Simulation summary

| Formula | System | Functional | Remark | Arrhenius activation energy Ea with the adsorbed state as initial state, T = 250 °C [eV] | Base-10 logarithm of the unimolecular rate constant from the adsorbed state in s⁻¹ at 250 °C | log kb (base 10, backward reaction, s⁻¹) at 250 °C | Arrhenius activation energy of the gaseous product's desorption step, 250 °C [eV] | log10(k_des/s⁻¹) of the gaseous product at 250 °C | log10 of the reaction probability at 250 °C |
|---|---|---|---|---|---|---|---|---|---|
| methylated amorphous SiO₂ with 2.8 Si-CH₃/nm² and 1.4 OH/nm² (model of SiOCH) | reaction O-H* + Ru(EtCp)2 → O-Ru(EtCp)* + EtCpH (Ru(EtCp)2 = bis(ethylcyclopentadienyl)ruthenium) at a full inhibitor layer of 1,3-dimethylimidazol-2-ylidene (bound by IMe + H* → C5H9N2*; 0.7 per nm²), 1.45 nm² cell, gas at 10 Pa | transition-state theory on HSE06-D3(BJ)//r2SCAN+rVV10 | not checked against measurements; one patch of a glass that a learned potential made; the slab may have a lower form; with estimated vibrations | 2.44 | -10.3 | 6.9 | 1.27 | 7.0 | -20.4 |